| Formula | System | Method | Remark | Log10 of the rate constant of the reaction from the adsorbed state in s⁻¹ (250 °C) |
|---|---|---|---|---|
| amorphous Si3N4 with surface densities of 4.3 NH2 and 4.3 NH per nm² | reaction N-H* + SiH3Cl → N-SiH2Cl* + H2, 1.16 nm² cell, gas at 10 Pa | transition-state theory on rev-vdW-DF2//r²SCAN+rVV10 | this method missed its lab check on sticking probabilities; its edge-sharing tetrahedra may be unusually reactive; one patch of a glass that a learned potential made; other bonds change too; the slab has a lower form; with estimated vibrations | -0.7 |
| bare W(110) | reaction [C6H13S]* + HfCl4 → Cl* + [C6H13S]HfCl3 at a full inhibitor layer of hexanethiol (bound by HexSH → C6H13S* + ½ H2; 6.1 per nm²), less one molecule per cell,, 1.48 nm² cell, gas at 10 Pa | transition-state theory on rev-vdW-DF2//r²SCAN+rVV10 | not checked against measurements; from a constrained structure, not a true saddle; the reference layer relaxed to a lower form; the top may be a constrained point on the way into the layer; with estimated vibrations | -10.4 |
| pristine Ru(0001) | reaction Ru(EtCp)(NC4H4) → Ru(EtCp)* + NC4H4* (Ru(EtCp)(NC4H4) = (ethylcyclopentadienyl)(pyrrolyl)ruthenium) at a full inhibitor layer of butanethiol (bound by BuSH → C4H9S* + ½ H2; 5.7 per nm²), less one molecule per cell,, 1.57 nm² cell, gas at 10 Pa | transition-state theory on optB88-vdW//r²SCAN+rVV10 | not checked against measurements; an unconfirmed saddle; the inhibitors move aside, over an unknown barrier; the top may be a constrained point on the way into the layer; with estimated vibrations | -12.0 |
| amorphous HfO2 with 6.7 OH per 100 Å² of surface | reaction Ru(tmm)(CO)3 → Ru(tmm)(CO)2* + CO (Ru(tmm)(CO)3 = tricarbonyl(trimethylenemethane)ruthenium) at a full inhibitor layer of trimethoxy(propyl)silane (bound by Si(nPr)(OMe)3 + H* → SiC5H13O2* + CH4O; 2.5 per nm²), 1.19 nm² cell, gas at 10 Pa | transition-state theory on HSE06-D3(BJ)//r²SCAN+rVV10 | not checked against measurements; from a constrained structure, not a true saddle; one patch of a glass that a learned potential made; with estimated vibrations | -37.9 |